Simulation summary

- Zr$_2$PdSb$_3$ (P-4m2), r2SCAN-optimized geometry: LAK + Boltzmann transport with a constant mean free path (remark: the same calculation in r2SCAN missed its lab check; a component's sign depends on the scattering that is assumed; so anisotropic that a polycrystal's value can lie far from the mean) ordinary weak-field Hall coefficient at 295 K (negative if electron-like) (field along a) 4.52 ×10⁻¹⁰ m³/C, ordinary weak-field Hall coefficient at 295 K (negative if electron-like) (field along c) 0.979 ×10⁻¹⁰ m³/C, ordinary weak-field Hall coefficient at 295 K (negative if electron-like) (averaged over directions) 3.34 ×10⁻¹⁰ m³/C
- stumpflite (PtSb), r2SCAN-optimized geometry: r2SCAN + Boltzmann transport with a constant relaxation time (remark: this method missed its lab check on Hall coefficients for a constant mean free path) ordinary weak-field Hall coefficient at 295 K (negative if electron-like) (field along a) -0.053 ×10⁻¹⁰ m³/C, ordinary weak-field Hall coefficient at 295 K (negative if electron-like) (field along c) -1.79 ×10⁻¹⁰ m³/C, ordinary weak-field Hall coefficient at 295 K (negative if electron-like) (averaged over directions) -0.632 ×10⁻¹⁰ m³/C
- La$_2$Au (Pnma), r²SCAN geometry, b < a < c setting: LAK + Boltzmann transport with a constant mean free path (remark: the same calculation in r2SCAN missed its lab check; a component's sign depends on the scattering that is assumed; so anisotropic that a polycrystal's value can lie far from the mean) ordinary weak-field Hall coefficient at 295 K (negative if electron-like) (field along a) 0.954 ×10⁻¹⁰ m³/C, ordinary weak-field Hall coefficient at 295 K (negative if electron-like) (field along b) 6.61 ×10⁻¹⁰ m³/C, ordinary weak-field Hall coefficient at 295 K (negative if electron-like) (field along c) -0.377 ×10⁻¹⁰ m³/C, ordinary weak-field Hall coefficient at 295 K (negative if electron-like) (averaged over directions) 2.40 ×10⁻¹⁰ m³/C
- Ca$_2$Pd$_2$Cd (Immm), relaxed using the r2SCAN functional, a the shortest axis and c the longest: r2SCAN + SOC + Boltzmann transport with a constant relaxation time (remark: the same calculation in r2SCAN missed its lab check on Hall coefficients for a constant mean free path) ordinary weak-field Hall coefficient at 295 K (negative if electron-like) (field along a) -1.30 ×10⁻¹⁰ m³/C, ordinary weak-field Hall coefficient at 295 K (negative if electron-like) (field along b) -1.08 ×10⁻¹⁰ m³/C, ordinary weak-field Hall coefficient at 295 K (negative if electron-like) (field along c) -1.67 ×10⁻¹⁰ m³/C, ordinary weak-field Hall coefficient at 295 K (negative if electron-like) (averaged over directions) -1.35 ×10⁻¹⁰ m³/C
- YCuP$_2$ (P4/nmm), r2SCAN-optimized geometry: r2SCAN + SOC + Boltzmann transport with a constant relaxation time (remark: the same calculation in r2SCAN missed its lab check on Hall coefficients for a constant mean free path; the mean Hall coefficient's sign depends on the scattering that is assumed; so anisotropic that a polycrystal's value can lie far from the mean; numerically unsure, as it hardly conducts in one direction) ordinary weak-field Hall coefficient at 295 K (negative if electron-like) (field along a) -5.81 ×10⁻¹⁰ m³/C, ordinary weak-field Hall coefficient at 295 K (negative if electron-like) (field along c) 0.730 ×10⁻¹⁰ m³/C, ordinary weak-field Hall coefficient at 295 K (negative if electron-like) (averaged over directions) -3.63 ×10⁻¹⁰ m³/C
- LiAu$_3$ (Pm-3m), r2SCAN-optimized geometry: HSE06 + Boltzmann transport with a constant mean free path (remark: the same calculation in r2SCAN missed its lab check; the mean Hall coefficient's sign depends on the scattering that is assumed) ordinary weak-field Hall coefficient at 295 K (negative if electron-like) -0.882 ×10⁻¹⁰ m³/C
- Hf$_2$Ga$_3$ (Fdd2), r²SCAN geometry, c < a < b setting: r2SCAN + SOC + Boltzmann transport with a constant mean free path (remark: the same calculation in r2SCAN missed its lab check) ordinary weak-field Hall coefficient at 295 K (negative if electron-like) (field along a) 3.25 ×10⁻¹⁰ m³/C, ordinary weak-field Hall coefficient at 295 K (negative if electron-like) (field along b) 0.901 ×10⁻¹⁰ m³/C, ordinary weak-field Hall coefficient at 295 K (negative if electron-like) (field along c) 8.09 ×10⁻¹⁰ m³/C, ordinary weak-field Hall coefficient at 295 K (negative if electron-like) (averaged over directions) 4.08 ×10⁻¹⁰ m³/C
- CaPtGe (Pnma), r²SCAN geometry, b < a < c setting: PBEsol + Boltzmann transport with a constant mean free path (remark: the same calculation in r2SCAN missed its lab check; a component's sign depends on the scattering that is assumed) ordinary weak-field Hall coefficient at 295 K (negative if electron-like) (field along a) 4.03 ×10⁻¹⁰ m³/C, ordinary weak-field Hall coefficient at 295 K (negative if electron-like) (field along b) -0.842 ×10⁻¹⁰ m³/C, ordinary weak-field Hall coefficient at 295 K (negative if electron-like) (field along c) -2.72 ×10⁻¹⁰ m³/C, ordinary weak-field Hall coefficient at 295 K (negative if electron-like) (averaged over directions) 0.156 ×10⁻¹⁰ m³/C
- YRh$_5$ (P6/mmm), r2SCAN-optimized geometry: HSE06 + Boltzmann transport with a constant relaxation time (remark: the same calculation in r2SCAN missed its lab check on Hall coefficients for a constant mean free path) ordinary weak-field Hall coefficient at 295 K (negative if electron-like) (field along a) -0.415 ×10⁻¹⁰ m³/C, ordinary weak-field Hall coefficient at 295 K (negative if electron-like) (field along c) 0.476 ×10⁻¹⁰ m³/C, ordinary weak-field Hall coefficient at 295 K (negative if electron-like) (averaged over directions) -0.118 ×10⁻¹⁰ m³/C
- Mo5Ge3C (P63/mcm), r2SCAN structure: PBEsol + Boltzmann transport with a constant relaxation time (remark: the same calculation in r2SCAN missed its lab check on Hall coefficients for a constant mean free path; so anisotropic that a polycrystal's value can lie far from the mean) ordinary weak-field Hall coefficient at 295 K (negative if electron-like) (field along a) 0.557 ×10⁻¹⁰ m³/C, ordinary weak-field Hall coefficient at 295 K (negative if electron-like) (field along c) -5.64 ×10⁻¹⁰ m³/C, ordinary weak-field Hall coefficient at 295 K (negative if electron-like) (averaged over directions) -1.51 ×10⁻¹⁰ m³/C
- Pt$_3$Al (I4/mcm), r2SCAN-optimized geometry: r2SCAN + SOC + Boltzmann transport with a constant relaxation time (remark: the same calculation in r2SCAN missed its lab check on Hall coefficients for a constant mean free path; the lattice has imaginary phonons at 295 K in one or more functionals; the mean Hall coefficient's sign depends on the scattering that is assumed) ordinary weak-field Hall coefficient at 295 K (negative if electron-like) (field along a) -0.049 ×10⁻¹⁰ m³/C, ordinary weak-field Hall coefficient at 295 K (negative if electron-like) (field along c) 2.79 ×10⁻¹⁰ m³/C, ordinary weak-field Hall coefficient at 295 K (negative if electron-like) (averaged over directions) 0.897 ×10⁻¹⁰ m³/C
- LuCd$_3$ (Cmcm), r²SCAN geometry, c < a < b setting: r2SCAN + SOC + Boltzmann transport with a constant mean free path (remark: the same calculation in r2SCAN missed its lab check; the mean Hall coefficient's sign depends on the scattering that is assumed) ordinary weak-field Hall coefficient at 295 K (negative if electron-like) (field along a) -0.827 ×10⁻¹⁰ m³/C, ordinary weak-field Hall coefficient at 295 K (negative if electron-like) (field along b) 0.225 ×10⁻¹⁰ m³/C, ordinary weak-field Hall coefficient at 295 K (negative if electron-like) (field along c) 1.61 ×10⁻¹⁰ m³/C, ordinary weak-field Hall coefficient at 295 K (negative if electron-like) (averaged over directions) 0.337 ×10⁻¹⁰ m³/C
- γ-ZrH (P42/mmc), r2SCAN structure: r2SCAN + SOC + Boltzmann transport with a constant mean free path (remark: the same calculation in r2SCAN missed its lab check; the mean Hall coefficient's sign depends on the scattering that is assumed; so anisotropic that a polycrystal's value can lie far from the mean) ordinary weak-field Hall coefficient at 295 K (negative if electron-like) (field along a) -1.04 ×10⁻¹⁰ m³/C, ordinary weak-field Hall coefficient at 295 K (negative if electron-like) (field along c) 1.67 ×10⁻¹⁰ m³/C, ordinary weak-field Hall coefficient at 295 K (negative if electron-like) (averaged over directions) -0.139 ×10⁻¹⁰ m³/C
- MgZn2-type BaMg$_2$, r2SCAN-optimized geometry: PBEsol + Boltzmann transport with a constant relaxation time (remark: the same calculation in r2SCAN missed its lab check on Hall coefficients for a constant mean free path; so anisotropic that a polycrystal's value can lie far from the mean) ordinary weak-field Hall coefficient at 295 K (negative if electron-like) (field along a) 5.83 ×10⁻¹⁰ m³/C, ordinary weak-field Hall coefficient at 295 K (negative if electron-like) (field along c) 4.07 ×10⁻¹⁰ m³/C, ordinary weak-field Hall coefficient at 295 K (negative if electron-like) (averaged over directions) 5.25 ×10⁻¹⁰ m³/C
- B32 LiZn, r2SCAN-optimized geometry: HSE06 + Boltzmann transport with a constant mean free path (remark: the same calculation in r2SCAN missed its lab check) ordinary weak-field Hall coefficient at 295 K (negative if electron-like) 0.514 ×10⁻¹⁰ m³/C
- CaSi2 (I41/amd), r2SCAN structure: LAK + Boltzmann transport with a constant relaxation time (remark: the same calculation in r2SCAN missed its lab check on Hall coefficients for a constant mean free path) ordinary weak-field Hall coefficient at 295 K (negative if electron-like) (field along a) 2.73 ×10⁻¹⁰ m³/C, ordinary weak-field Hall coefficient at 295 K (negative if electron-like) (field along c) 1.90 ×10⁻¹⁰ m³/C, ordinary weak-field Hall coefficient at 295 K (negative if electron-like) (averaged over directions) 2.45 ×10⁻¹⁰ m³/C
- Nb$_5$Sb$_4$ (I4/m), r2SCAN-optimized geometry: HSE06 + Boltzmann transport with a constant mean free path (remark: the same calculation in r2SCAN missed its lab check) ordinary weak-field Hall coefficient at 295 K (negative if electron-like) (field along a) -1.52 ×10⁻¹⁰ m³/C, ordinary weak-field Hall coefficient at 295 K (negative if electron-like) (field along c) -15.8 ×10⁻¹⁰ m³/C, ordinary weak-field Hall coefficient at 295 K (negative if electron-like) (averaged over directions) -6.30 ×10⁻¹⁰ m³/C
- LuRuB2 (Pnma), r2SCAN structure, axes b < a < c: LAK + Boltzmann transport with a constant relaxation time (remark: the same calculation in r2SCAN missed its lab check on Hall coefficients for a constant mean free path) ordinary weak-field Hall coefficient at 295 K (negative if electron-like) (field along a) 2.83 ×10⁻¹⁰ m³/C, ordinary weak-field Hall coefficient at 295 K (negative if electron-like) (field along b) 4.62 ×10⁻¹⁰ m³/C, ordinary weak-field Hall coefficient at 295 K (negative if electron-like) (field along c) 5.06 ×10⁻¹⁰ m³/C, ordinary weak-field Hall coefficient at 295 K (negative if electron-like) (averaged over directions) 4.17 ×10⁻¹⁰ m³/C
- Lu$_5$Au$_2$Te$_2$ (Cmce), structure optimized with r2SCAN, axes chosen so that a > c > b: PBEsol + Boltzmann transport with a constant mean free path (remark: the same calculation in r2SCAN missed its lab check; without dispersion, so weakly bound layers or chains may lie too far apart; so anisotropic that a polycrystal's value can lie far from the mean) ordinary weak-field Hall coefficient at 295 K (negative if electron-like) (field along a) 9.49 ×10⁻¹⁰ m³/C, ordinary weak-field Hall coefficient at 295 K (negative if electron-like) (field along b) -3.74 ×10⁻¹⁰ m³/C, ordinary weak-field Hall coefficient at 295 K (negative if electron-like) (field along c) 6.02 ×10⁻¹⁰ m³/C, ordinary weak-field Hall coefficient at 295 K (negative if electron-like) (averaged over directions) 3.93 ×10⁻¹⁰ m³/C
- hexagonal WC (P-6m2), r2SCAN structure: PBEsol + Boltzmann transport with a constant relaxation time (remark: the same calculation in r2SCAN missed its lab check on Hall coefficients for a constant mean free path) ordinary weak-field Hall coefficient at 295 K (negative if electron-like) (field along a) 11.3 ×10⁻¹⁰ m³/C, ordinary weak-field Hall coefficient at 295 K (negative if electron-like) (field along c) 13.7 ×10⁻¹⁰ m³/C, ordinary weak-field Hall coefficient at 295 K (negative if electron-like) (averaged over directions) 12.1 ×10⁻¹⁰ m³/C
- CsCl-type ruthenium aluminide, r2SCAN-optimized geometry: HSE06 + Boltzmann transport with a constant mean free path (remark: the same calculation in r2SCAN missed its lab check) ordinary weak-field Hall coefficient at 295 K (negative if electron-like) 1.58 ×10⁻¹⁰ m³/C
- D024 HfPt$_3$, r2SCAN-optimized geometry: r2SCAN + Boltzmann transport with a constant relaxation time (remark: this method missed its lab check on Hall coefficients for a constant mean free path; a component's sign depends on the scattering that is assumed) ordinary weak-field Hall coefficient at 295 K (negative if electron-like) (field along a) 23.4 ×10⁻¹⁰ m³/C, ordinary weak-field Hall coefficient at 295 K (negative if electron-like) (field along c) 89.5 ×10⁻¹⁰ m³/C, ordinary weak-field Hall coefficient at 295 K (negative if electron-like) (averaged over directions) 45.4 ×10⁻¹⁰ m³/C
- beta-LiPb, r2SCAN-optimized geometry: r2SCAN + Boltzmann transport with a constant relaxation time (remark: this method missed its lab check on Hall coefficients for a constant mean free path; the lattice has imaginary phonons at 295 K in one or more functionals) ordinary weak-field Hall coefficient at 295 K (negative if electron-like) -0.092 ×10⁻¹⁰ m³/C
- La$_5$RuPb$_3$ (P6$_3$/mcm), r2SCAN-optimized geometry: HSE06 + Boltzmann transport with a constant mean free path (remark: the same calculation in r2SCAN missed its lab check; the mean Hall coefficient's sign depends on the scattering that is assumed; so anisotropic that a polycrystal's value can lie far from the mean) ordinary weak-field Hall coefficient at 295 K (negative if electron-like) (field along a) -4.38 ×10⁻¹⁰ m³/C, ordinary weak-field Hall coefficient at 295 K (negative if electron-like) (field along c) 1.87 ×10⁻¹⁰ m³/C, ordinary weak-field Hall coefficient at 295 K (negative if electron-like) (averaged over directions) -2.29 ×10⁻¹⁰ m³/C
- ZrPtAl (P-62m), r2SCAN-optimized geometry: r2SCAN + SOC + Boltzmann transport with a constant mean free path (remark: the same calculation in r2SCAN missed its lab check; so anisotropic that a polycrystal's value can lie far from the mean) ordinary weak-field Hall coefficient at 295 K (negative if electron-like) (field along a) 4.83 ×10⁻¹⁰ m³/C, ordinary weak-field Hall coefficient at 295 K (negative if electron-like) (field along c) 11.0 ×10⁻¹⁰ m³/C, ordinary weak-field Hall coefficient at 295 K (negative if electron-like) (averaged over directions) 6.90 ×10⁻¹⁰ m³/C
- Sc$_2$Os$_5$B$_4$ (Pbam), r²SCAN geometry, c < a < b setting: PBEsol + Boltzmann transport with a constant relaxation time (remark: the same calculation in r2SCAN missed its lab check on Hall coefficients for a constant mean free path; so anisotropic that a polycrystal's value can lie far from the mean) ordinary weak-field Hall coefficient at 295 K (negative if electron-like) (field along a) 2.30 ×10⁻¹⁰ m³/C, ordinary weak-field Hall coefficient at 295 K (negative if electron-like) (field along b) -26.8 ×10⁻¹⁰ m³/C, ordinary weak-field Hall coefficient at 295 K (negative if electron-like) (field along c) -11.8 ×10⁻¹⁰ m³/C, ordinary weak-field Hall coefficient at 295 K (negative if electron-like) (averaged over directions) -12.1 ×10⁻¹⁰ m³/C
- LuNi$_4$As$_2$ (P4$_2$/mnm), r2SCAN-optimized geometry: HSE06 + Boltzmann transport with a constant relaxation time (remark: the same calculation in r2SCAN missed its lab check on Hall coefficients for a constant mean free path; the mean Hall coefficient's sign depends on the scattering that is assumed; so anisotropic that a polycrystal's value can lie far from the mean) ordinary weak-field Hall coefficient at 295 K (negative if electron-like) (field along a) 1.95 ×10⁻¹⁰ m³/C, ordinary weak-field Hall coefficient at 295 K (negative if electron-like) (field along c) 5.89 ×10⁻¹⁰ m³/C, ordinary weak-field Hall coefficient at 295 K (negative if electron-like) (averaged over directions) 3.27 ×10⁻¹⁰ m³/C
- LuZn$_3$ (Pnma), r²SCAN geometry, b < a < c setting: r2SCAN + Boltzmann transport with a constant relaxation time (remark: this method missed its lab check on Hall coefficients for a constant mean free path; a component's sign depends on the scattering that is assumed) ordinary weak-field Hall coefficient at 295 K (negative if electron-like) (field along a) 5.71 ×10⁻¹⁰ m³/C, ordinary weak-field Hall coefficient at 295 K (negative if electron-like) (field along b) 0.193 ×10⁻¹⁰ m³/C, ordinary weak-field Hall coefficient at 295 K (negative if electron-like) (field along c) 4.20 ×10⁻¹⁰ m³/C, ordinary weak-field Hall coefficient at 295 K (negative if electron-like) (averaged over directions) 3.37 ×10⁻¹⁰ m³/C
- YPdGe (Imm2), r2SCAN-optimized geometry with lattice parameters a < c < b: r2SCAN + SOC + Boltzmann transport with a constant mean free path (remark: the same calculation in r2SCAN missed its lab check; so anisotropic that a polycrystal's value can lie far from the mean) ordinary weak-field Hall coefficient at 295 K (negative if electron-like) (field along a) 0.488 ×10⁻¹⁰ m³/C, ordinary weak-field Hall coefficient at 295 K (negative if electron-like) (field along b) 6.87 ×10⁻¹⁰ m³/C, ordinary weak-field Hall coefficient at 295 K (negative if electron-like) (field along c) 6.72 ×10⁻¹⁰ m³/C, ordinary weak-field Hall coefficient at 295 K (negative if electron-like) (averaged over directions) 4.69 ×10⁻¹⁰ m³/C
- LuPtGa (Pnma), r2SCAN structure, axes b < a < c: r2SCAN + SOC + Boltzmann transport with a constant mean free path (remark: the same calculation in r2SCAN missed its lab check; a component's sign depends on the scattering that is assumed; so anisotropic that a polycrystal's value can lie far from the mean) ordinary weak-field Hall coefficient at 295 K (negative if electron-like) (field along a) 2.40 ×10⁻¹⁰ m³/C, ordinary weak-field Hall coefficient at 295 K (negative if electron-like) (field along b) -0.413 ×10⁻¹⁰ m³/C, ordinary weak-field Hall coefficient at 295 K (negative if electron-like) (field along c) -0.565 ×10⁻¹⁰ m³/C, ordinary weak-field Hall coefficient at 295 K (negative if electron-like) (averaged over directions) 0.476 ×10⁻¹⁰ m³/C
- BaMg$_4$Ge$_3$ (P4/mmm), r2SCAN-optimized geometry: r2SCAN + Boltzmann transport with a constant mean free path (remark: this method missed its lab check; its Fermi surface is small, so slight doping could change this greatly; the mean Hall coefficient's sign depends on the scattering that is assumed) ordinary weak-field Hall coefficient at 295 K (negative if electron-like) (field along a) 134 ×10⁻¹⁰ m³/C, ordinary weak-field Hall coefficient at 295 K (negative if electron-like) (field along c) -51.0 ×10⁻¹⁰ m³/C, ordinary weak-field Hall coefficient at 295 K (negative if electron-like) (averaged over directions) 72.3 ×10⁻¹⁰ m³/C
- Pt5TlAs (P4/mmm), r2SCAN structure: LAK + Boltzmann transport with a constant relaxation time (remark: the same calculation in r2SCAN missed its lab check on Hall coefficients for a constant mean free path; a component's sign depends on the scattering that is assumed) ordinary weak-field Hall coefficient at 295 K (negative if electron-like) (field along a) 8.84 ×10⁻¹⁰ m³/C, ordinary weak-field Hall coefficient at 295 K (negative if electron-like) (field along c) 8.60 ×10⁻¹⁰ m³/C, ordinary weak-field Hall coefficient at 295 K (negative if electron-like) (averaged over directions) 8.76 ×10⁻¹⁰ m³/C